DFT results

r2SCAN run on Ti2Pd2Cu3 [C2/m] finished: per-atom electron population of the occupied Ti(3d) states = 2.9, DOS-weighted average of E − E_F over occupied Ti 3d states = -2.31 eV, per-atom electron population of the occupied Pd(4d) states = 9.2, DOS-weighted average of E − E_F over occupied Pd 4d states = -3.83 eV, per-atom electron population of the occupied Cu(3d) states = 9.7, DOS-weighted average of E − E_F over occupied Cu 3d states = -3.40 eV